Calculated properties

Y<sub>3</sub>VO<sub>7</sub> (C222<sub>1</sub>, orthorhombic)
functional: r2SCAN
volumetric mass density: 5.12 g/cm^3

Ba<sub>2</sub>VF<sub>8</sub> (C2/m, monoclinic)
functional: r²SCAN+U
volumetric mass density: 4.67 g/cm^3

Ca<sub>4</sub>Zn<sub>3</sub>F<sub>14</sub> (P-62m, hexagonal)
functional: r2SCAN
volumetric mass density: 4.14 g/cm^3

La<sub>5</sub>Ru<sub>2</sub>Ga (I4/mcm, tetragonal)
functional: r2SCAN
volumetric mass density: 7.24 g/cm^3

CaY<sub>8</sub> (I4/mmm, tetragonal)
functional: r2SCAN
volumetric mass density: 4.00 g/cm^3

Mg5Ag5Ga2 (C2/m)
functional: r2SCAN
volumetric mass density: 6.17 g/cm^3

SrY<sub>2</sub>Ir<sub>9</sub> (R-3m, rhombohedral)
functional: r2SCAN
volumetric mass density: 15.5 g/cm^3

HfMnCo<sub>4</sub> (F-43m, cubic)
functional: r2SCAN
volumetric mass density: 10.1 g/cm^3

BaSrYSbO<sub>6</sub> (P222, orthorhombic)
functional: r2SCAN
volumetric mass density: 6.06 g/cm^3

Sr4CaRu3O12 (Im-3m)
functional: r2SCAN
volumetric mass density: 5.66 g/cm^3

Cs<sub>2</sub>NiCo<sub>3</sub>F<sub>12</sub> (C2/m, monoclinic)
functional: r²SCAN+U
volumetric mass density: 4.40 g/cm^3

LaRhIrSb2 (P4/nmm)
functional: r2SCAN
volumetric mass density: 10.3 g/cm^3

CuAlOTe (P4/nmm)
functional: r2SCAN
remark: elastically unstable
volumetric mass density: 6.14 g/cm^3

Ba<sub>3</sub>Sr<sub>12</sub>La (P4/mmm, tetragonal)
functional: r2SCAN
volumetric mass density: 2.92 g/cm^3

MgRh2Sb (Fm-3m)
functional: r2SCAN
volumetric mass density: 9.30 g/cm^3

C<sub>5</sub>H<sub>6</sub>O<sub>7</sub>U (P2<sub>1</sub>, monoclinic)
functional: r²SCAN+rVV10
volumetric mass density: 3.45 g/cm^3

Pt<sub>2</sub>Ag<sub>2</sub>B (P4/mbm, tetragonal)
functional: r2SCAN
volumetric mass density: 13.4 g/cm^3

BaAg<sub>2</sub>GeSe<sub>3</sub>S (Cm, monoclinic)
functional: r²SCAN+rVV10
volumetric mass density: 5.65 g/cm^3

LaNiBi2 (P4/nmm)
functional: r²SCAN+rVV10
volumetric mass density: 9.88 g/cm^3

SrLaAuS<sub>3</sub> (Cmcm, orthorhombic)
functional: r2SCAN
remark: elastically unstable
volumetric mass density: 5.82 g/cm^3

YWO<sub>4</sub>Br (C2/m, monoclinic)
functional: r2SCAN
remark: elastically unstable
volumetric mass density: 5.52 g/cm^3

MgVF<sub>5</sub> (C2/c, monoclinic)
functional: r²SCAN+U
remark: elastically unstable
volumetric mass density: 3.29 g/cm^3

BaAg<sub>4</sub>S<sub>3</sub> (Cmcm, orthorhombic)
functional: r2SCAN
volumetric mass density: 6.23 g/cm^3

C<sub>20</sub>H<sub>14</sub>F<sub>4</sub>O<sub>4</sub> (P-1, triclinic)
functional: r²SCAN+rVV10
volumetric mass density: 1.61 g/cm^3

Sr2SnSe4 (P21/m)
functional: r²SCAN+rVV10
volumetric mass density: 4.85 g/cm^3

Ba<sub>2</sub>FeWO<sub>6</sub> (Immm, orthorhombic)
functional: r²SCAN+U
volumetric mass density: 7.45 g/cm^3

La2TiPt4Sn3 (P-4m2)
functional: r2SCAN
volumetric mass density: 10.9 g/cm^3

Sc8Fe2Au (C2/m)
functional: r2SCAN
remark: elastically unstable
volumetric mass density: 4.80 g/cm^3

strontium molybdate(IV) (Ibam, orthorhombic)
functional: r²SCAN+U
volumetric mass density: 5.98 g/cm^3
measured: SrMoO3 (cubic perovskite, Pm-3m): density = 6.127 g/cm³ (theoretical density)

Sr3Mg8Zn (R3m)
functional: r2SCAN
volumetric mass density: 2.49 g/cm^3

La3Fe4Si4 (I-43m)
functional: r2SCAN
volumetric mass density: 6.01 g/cm^3

Ag<sub>2</sub>In<sub>2</sub>Ga (C2/m, monoclinic)
functional: r2SCAN
remark: elastically unstable
volumetric mass density: 8.03 g/cm^3